Mo3Te2Se7Br10 (P-1, triclinic) was studied in hybrid DFT (HSE06), where its theoretical minimum vertical gap between the valence and conduction bands equals 2.45 eV, its theoretical band gap with SOC equals 2.32 eV and its theoretical direct band gap with SOC equals 2.39 eV.

C14H18MgO6 (P21/c, monoclinic) was studied in r2SCAN+rVV10, where its effective mass of electrons equals 6.20 mₑ.